Computed values

compound, system, method, remark, result
N vacancy complexed with added fluorine near the interface of a Si2N2O film with its Si(001) substrate, 0.2 angstroms inside the silicon from interface 1, HISS, one site in one model; the defect moves or rebonds away from this site; not checked against measurements, "E(products) − E(reactants) for passivation by atom exchange with molecular F2, with εF at silicon midgap -4.54 eV; energy of passivation by HF with elimination of 1/2 H2 (EF midway between the Si VBM and CBM, negative if exothermic) -1.50 eV"
near-interface V_O–F defect in the o-Hf0.5Zr0.5O2(100)/a-SiO2 stack, "in orthorhombic Hf0.5Zr0.5O2, 1.8 Å from interface 1", HSE06, one site in one model; the defect moves or rebonds away from this site; not checked against measurements, "passivation energy ΔE_pass relative to gas-phase F2 (negative = exothermic), EF at midgap of orthorhombic Hf0.5Zr0.5O2 -3.00 eV; passivation reaction energy (negative if exothermic) from HF, releasing 1/2 H2 (Fermi level at mid-gap of orthorhombic Hf0.5Zr0.5O2) -0.09 eV"
substitutional N on an O site with added F near the amorphous HfO2/amorphous In2O3 interface, "in the amorphous In2O3, 2.3 Å away from interface 1", r2SCAN, one site in one model; includes a wider rearrangement of the stack; not checked against measurements, "DFT reaction energy of passivation against F2 molecules, EF at mid-gap in amorphous In2O3 (negative values exothermic) -3.80 eV; ΔE of the reaction defect + HF → passivated defect + 1/2 H2 at EF = midgap of amorphous In2O3 (ΔE < 0 exothermic) -0.98 eV"